Sc$_{2}$Si$_{3}$ (100) (space group No. 43) was studied in r2SCAN meta-GGA, where its specific surface energy equals 1.14 J m-2. A (311)-oriented surface of cochromite (Cr$_{2}$CoO$_{4}$) was studied in r2SCAN meta-GGA (remark: may be polar), where its specific surface energy equals 1.90 J m-2.